Calculated properties

| formula | system | method | remark | O 1s XPS peak position on a binding-energy scale zeroed at the adsorbate-free surface's vacuum level and calibrated with one measured line [eV] | EB(O 1s) − EB(substrate O 1s) [eV] | O 1s core-level shift excluding final-state screening, relative to the same line of the substrate [eV] | final-state relaxation term in BE(O 1s) − BE(substrate O 1s) [eV] |
|---|---|---|---|---|---|---|---|
| α-cristobalite SiO2(101) surface with 4.9 single silanol groups per nm² | surface O atom (bonded to H and Si, and to Y of the adsorbate; 0.1 Å above the adsorbate-free surface's top heavy atom) beside intact adsorbed YCp3, surface coverage 0.61 nm⁻² | r²SCAN ΔSCF on r²SCAN+rVV10 geometries | its lab check passed, but had no case like this | 538.73 | 0.76 | 0.75 | 0.01 |
| hydroxylated monoclinic HfO2(-111) surface (2.3 terminal OH/nm², 2.3 bridging OH/nm²) | surface O atom (bonded to 2 Hf, and to Al of the adsorbate; 0.7 Å below the adsorbate-free surface's top heavy atom) beside the adsorbed product of the step O-H* + AlEt3 → O-AlEt2* + C2H6, surface coverage 0.76 nm⁻² | r²SCAN ΔSCF on r²SCAN+rVV10 geometries | its lab check passed, but had no case like this; the product may have lower forms | 535.15 | -0.05 | -0.47 | 0.42 |
| hydroxylated α-Al2O3(0001), with 15.3 bridging OH per nm² | surface O atom (bonded to H and 2 Al, and to B of the adsorbate; donating 2 H bonds to O; 0.1 Å above the adsorbate-free surface's top heavy atom) beside intact adsorbed BH3, coverage 0.73 per nm² | r²SCAN ΔSCF on r²SCAN+rVV10 geometries | its lab check passed, but had no case like this | 536.90 | 2.66 | 2.07 | 0.59 |